- ferroelectric o-phase (Pca21) Hf0.5Zr0.5O2 (001) layer between two grounded Ti-terminated TiN (111) contacts, 8 cation planes thick, ordered alloy, rock-salt TiN strained to fit the film, abrupt single-domain model, polarization counted from cubic fluorite, with Nb in place of the metal of the electrode's first plane at its top interface: PBEsol on r²SCAN+rVV10 geometries (remark: not checked against measurements; such voltages were far off in lab checks, mostly with the wrong sign) V_bi at D = 0 (top electron barrier minus bottom) 0.62 V